NiAuSn2 [P-3m1], (11-20) surface, 8.4 Å film by PBE => vacuum work function 4.5 eV
TaSnTe₄ [P2/m], two-dimensional crystal, 2-layer by PBE+D3(BJ) => vacuum work function 4.9 eV
ordered Sn₀.₅Ge₀.₅ [P6₃/mmc], (101̄0) face, 13.3 Å slab by PBEsol => vacuum work function 4.3 eV
ZrTi2N2O [I4mm], (110) surface, 8.7 Å film by PBE => vacuum work function 2.4 eV
VSnSe₄ [P2/m], two-dimensional crystal, layer count 1 by LDA => vacuum work function 5.7 eV
Ti₃NbN₄ [P4/mmm], (1 1 0) face, 6.5 Å slab by PBEsol => vacuum work function 2.9 eV
ordered PbSnS₁.₅Se₁.₅ [C2/m], two-dimensional crystal, layer count 1 by rVV10 => vacuum work function 5.7 eV
ordered Zr₀.₅Ti₀.₅Se₂ [P2/m], two-dimensional crystal, layer count 1 by LDA (remark: doubtful) => vacuum work function 5.5 eV